First-principles data

At the r²SCAN level, neutral antisite P on the Ge sublattice (PGe) in hexagonal C₂GePTi₄ [P6̄m2] (32 atoms/cell) shows a mean outward shift of the defect site's first shell of neighbours of -0.049 Å and a largest shift of a host atom of 0.053 Å.